Computed values

gaseous Ti(NHtBu)(OMe)3⁻, doublet, anion of: (tert-butylamido)trimethoxotitanium by ωB97X-D3(BJ) → titanium–nitrogen distance 1.985 Å, center-to-ligand d_min(Ti–O) 1.908 Å, max. central atom-ligand distance d(Ti-O) 1.936 Å, minimum bond angle θ(N–Ti–O) 100 deg, largest angle subtended at Ti by N and O 109 deg, smallest angle between two Ti–O bonds at the same Ti atom 110 deg
second transition state in the aqueous cleavage of the Ti-N bond of Ti(NH2)3-NHTi(NH2)3 (a cluster model of a nitrogen-rich nitride of Ti) by H3PO4, 3 further explicit waters, etchant at 1 mol/L, a path on which the metal first binds the new group; at this point: Ti-O forms and Ti-N breaks by B3LYP-D4/C-PCM → Ti–N distance to the leaving group 3.299 Å, unsigned wavenumber of the imaginary mode 76 1/cm
gas-phase protolytic ligand exchange between Ti(CH₃)Cl₃ and (CH₃)₃CNH₂ forming Ti((CH₃)₃CNH)(CH₃)Cl₂ and HCl by ωB97X-D3(BJ) → r(Ti–N) for the bond formed in the first product 1.84 Å, Ti-N Mayer BO (bond formed, product 1) 1.21, Hirshfeld atomic charge of titanium in product 1 0.47 e, distance between the newly bonded H and Cl atoms in the second product 1.28 Å, BO_Mayer(H–Cl) of the new bond in product 2 0.99